DFT results

Formula	Space group	System	Theory	VBM depth below vacuum [eV]	measured
Cs2RbMnO4 (100) surface	Imm2	6.3 Å film	r2SCAN+rVV10	2.8	-
BaO	P63/mmc	(10-10) surface, 3.9 Å film	GGA-PBEsol	3.0	BaO (Fm-3m): ionisation energy 5 eV (photoemission threshold)
RbAu2PSe4 (010) surface	I222	8.0 Å film	HSE	6.0	-
TlCrOsO6 (11-20) surface	P312	7.6 Å film	HISS	7.3	-
Li2HfCl6	-	S substituting for Cl in a sheet, 1 in 24	GGA-PBEsol	6.8	-
GaAlAsSb (11-20) surface	R3m	10.4 Å film	HSE	5.2	-
Al2SbBi	-	(110) surface slab, about 9 Å thick	HSE	4.9	-
InAlAsSb	Pmn21	(110) surface, 15.0 Å film	SCAN+rVV10	5.1	-
SrCaNCl	R3m	(11-20) surface, 11.2 Å film	HSE	3.2	-
NaLaSe2	R-3m	(11-20) surface, 13.0 Å film	sX-LDA	5.1	-
PbCd4Te5 (100) surface	Imm2	6.9 Å film	HSE12	5.5	-
CaHfN2 (11-20) surface	R-3m	11.4 Å film	HSE12s	3.6	-
CsLiCd3O4 (010) surface	Cm	3.7 Å film	TM	3.3	-
YHSe2	P21/m	two-dimensional crystal, 2 layers	vdW-DF2	6.1	-
ordered GaP0.2As0.8 (100) surface	I-4m2	4.0 Å film	r2SCAN+D3(BJ)	5.4	-
Sc2PBi	P63/mmc	(11-20) surface, 3.8 Å film	r²SCAN	5.6	-